- Ru contact to InGaAs2(001): r²SCAN interface energy E_int 1.26 J/m2